Simulation summary

Formula; Space group; Theory; Result
HfNbGaC; P3̄m1; r2SCAN; formation energy from the elements -0.72 eV per atom
Na₂TcO₄; Fd3̄m; r2SCAN; "magnetic moment on the technetium atom 0.47 μB; magnetic moment on the oxygen atom 0.04 μB"